Simulation summary

Mg<sub>2</sub>YSi<sub>2</sub> (space group I4/mmm, tetragonal)
functional: HSE06 hybrid DFT
density of electronic states g(E) within roughly 0.2 eV on either side of the Fermi level: 0.334 states/eV per atom

Zr2TiAu (space group P4/mmm)
functional: r2SCAN meta-GGA
density of electronic states g(E) within roughly 0.2 eV on either side of the Fermi level: 0.859 states/eV per atom
mean Fermi velocity ⟨v<sub>F</sub>⟩: 2.625 10⁵ m/s
directionally averaged bare plasma frequency: 3.199 eV
ab-plane unscreened plasma frequency: 3.486 eV
c-axis Drude plasma frequency: 2.531 eV
ρ × λ (directional average): 16.69 10⁻¹⁶ Ω m²

Hf<sub>2</sub>GaC (space group R-3m, rhombohedral)
functional: mBEEF
density of electronic states g(E) within roughly 0.2 eV on either side of the Fermi level: 0.251 states/eV per atom
mean Fermi velocity ⟨v<sub>F</sub>⟩: 6.559 10⁵ m/s
energy relative to the P63/mmc phase: 14.73 meV/atom

TiPdCu (space group I4mm, tetragonal)
functional: optPBE-vdW
density of electronic states g(E) within roughly 0.2 eV on either side of the Fermi level: 0.662 states/eV per atom
mean Fermi velocity ⟨v<sub>F</sub>⟩: 2.738 10⁵ m/s

WMoSn (space group I4/mmm, tetragonal), (001) plane strained biaxially by +1%, remaining dimensions unchanged
functional: optB88-vdW
density of electronic states g(E) within roughly 0.2 eV on either side of the Fermi level: 0.361 states/eV per atom

W<sub>2</sub>Ru<sub>2</sub>CN (space group Imm2, orthorhombic)
functional: GGA-PBEsol
density of electronic states g(E) within roughly 0.2 eV on either side of the Fermi level: 0.622 states/eV per atom
directionally averaged bare plasma frequency: 3.534 eV
ρ × λ (directional average): 13.92 10⁻¹⁶ Ω m²

BaPd2Pt2Ag (space group Imm2)
functional: vdW-DF-cx+U
density of electronic states g(E) within roughly 0.2 eV on either side of the Fermi level: 0.590 states/eV per atom

ScInBiO<sub>2</sub> (space group I4mm, tetragonal), under biaxial strain of +1.2% in the (001) plane
functional: vdW-DF
density of electronic states g(E) within roughly 0.2 eV on either side of the Fermi level: 0.234 states/eV per atom

GeSe<sub>2</sub> (space group I4/mcm, tetragonal)
functional: rMS-RPBEl
density of electronic states g(E) within roughly 0.2 eV on either side of the Fermi level: 0.076 states/eV per atom

MgCuTe2 (space group Amm2)
functional: GGA-PBEsol
density of electronic states g(E) within roughly 0.2 eV on either side of the Fermi level: 0.403 states/eV per atom
mean Fermi velocity ⟨v<sub>F</sub>⟩: 5.291 10⁵ m/s
polycrystalline shear modulus in the Voigt-Reuss-Hill approximation: 15.62 GPa
VRH-averaged elastic modulus E: 41.46 GPa
directionally averaged bare plasma frequency: 3.904 eV
ρ × λ (directional average): 20.43 10⁻¹⁶ Ω m²

Ni<sub>5</sub>Ag<sub>3</sub> (space group Cmmm, orthorhombic)
functional: MVS
density of electronic states g(E) within roughly 0.2 eV on either side of the Fermi level: 1.364 states/eV per atom
spin polarization near the Fermi level: -79.28 %
max. atomic spin moment m<sub>s</sub>: 0.724 μB

Nb4C2SeSTe2 (space group Cm), +1.5% biaxial strain in the (100) plane, other dimensions held
functional: optPBE-vdW
density of electronic states g(E) within roughly 0.2 eV on either side of the Fermi level: 0.198 states/eV per atom